DFT results

compound, space group, functional, E_form [eV atom⁻¹]
Mg8Pd2Sn, C2/m, r2SCAN, -0.30
Sc2Pt2Al3Si, Cm, r2SCAN, -1.03
Ba12MgAg5, Immm, r2SCAN, -0.15
La5Co2, C2/c, r2SCAN, -0.03
Ta5Ni4As4, I4/m, r2SCAN, -0.46
C6H18Br4N2Po, Cc, r2SCAN+rVV10, -0.32
UPuCl6, R-3, r2SCAN+U, -2.31
Na3ScSb2S6, C2/m, r2SCAN, -1.17
C10H9I3N2, P-1, r2SCAN+rVV10, -0.04
ordered LiGa0.5Al0.5O2, Pmn2_1, r2SCAN, -2.58
BiRhSe, P213, r2SCAN, -0.48
C12H8N2O6U, Cc, r2SCAN+rVV10, -0.64
Ca2AuGe, P4/mmm, r2SCAN, -0.73
Mg3NiPt12, P4/mmm, r2SCAN, -0.49
SrAuGe, P-6m2, r2SCAN, -0.75
Ba2FeCl6, P2_1/c, r2SCAN+U+rVV10, -2.38
ordered LaGa2.5Al0.5, Amm2, r2SCAN, -0.63
Tl3MnCl5, I4/mcm, r2SCAN+U+rVV10, -1.31
MgAu3, I4/mmm, r2SCAN, -0.40
SrCaMg2Ag4, R-3m, r2SCAN, -0.23
Cs2Ca2NpO6, C2/m, r2SCAN+U, -2.83
TlOsHCl6, Cm, r2SCAN+rVV10, -0.78
Mn3Pd12Bi, P4/mmm, r2SCAN, -0.33
LaRhSb, P63/mmc, r2SCAN+rVV10, -1.06